Formula; Symmetry; Theory; Hill-averaged shear modulus GH [GPa]; Hill Young's modulus EH [GPa]; Elastic modulus C11 [GPa]; Elastic modulus C12 [GPa]; Elastic modulus C13 [GPa]; Elastic modulus C33 [GPa]
BeMg7S6Se2; P3m1; PET-MAD-S 1.6 (machine-learned potential); 18.67; 50.52; 81.07; 48.53; 37.40; 106.5